{"formula": "monoclinic Ca2ZnNAs", "sg": "P21/m, no. 11", "case": "(010) surface plane, 5.7 Å film", "xc": "WC", "remark": "doubtful: it includes the strain energy of another functional's geometry", "surface energy σ [J m⁻²]": 1.25}
{"formula": "La4Ga2Al", "sg": "R-3m", "case": "(10-11) surface, 4.4 Å film", "xc": "r2SCAN", "surface energy σ [J m⁻²]": 0.84}
{"formula": "La2Cu3Al", "sg": "P63/mmc", "case": "(10-10) surface, 9.6 Å film", "xc": "vdW-DF3-opt1", "remark": "doubtful: it includes the strain energy of another functional's geometry", "surface energy σ [J m⁻²]": 1.16}
{"formula": "monoclinic Pd2Au4In3", "sg": "C2/c, no. 15", "case": "(001) surface plane, 7.6 Å film", "xc": "PET-OMat-S (machine-learned potential)", "surface energy σ [J m⁻²]": 0.69}
{"formula": "Sr2CdTeO6", "sg": "C2/m", "case": "(010) surface, 8.6 Å film", "xc": "r2SCAN+D4", "surface energy σ [J m⁻²]": 1.29}
{"formula": "tetragonal Sc3Ru2Al", "sg": "P4/mmm, no. 123", "case": "(101) surface plane, 9.2 Å film", "xc": "r2SCAN", "surface energy σ [J m⁻²]": 2.11}
{"formula": "tetragonal PtPb2", "sg": "I4/mcm, no. 140", "case": "(100) surface plane, 13.9 Å film", "xc": "HSE06", "remark": "doubtful: it includes the strain energy of another functional's geometry", "surface energy σ [J m⁻²]": 0.38}
{"formula": "tetragonal CdSnZn2Te4", "sg": "I-4, no. 82", "case": "(100) surface plane, 16.3 Å film", "xc": "PBEsol", "surface energy σ [J m⁻²]": 0.26}